{"formula": "Na4 O8 S1 Se1", "sg": "F222", "xc": "LDA", "Na2SeO4–Na2SO4 mixing energy (Fddd endmembers as reference) [meV/atom]": 3.935}